Computed values

isolated Mg adatom at the A step of stepped Re(0001) (square microfacet) by transition-state theory on RPBE with r2SCAN+rVV10's prefactor (remark: the same calculation in r2SCAN+rVV10 missed its lab check on barriers; only a scale, as the barrier is under 3 kT) → single-path rate of terrace migration by hopping at 25 °C 1.7e+11 s⁻¹, single-path rate of terrace migration by hopping at 100 °C 3e+11 s⁻¹, single-path rate of terrace migration by hopping at 250 °C 5.6e+11 s⁻¹, single-path rate of terrace migration by hopping at 400 °C 7.9e+11 s⁻¹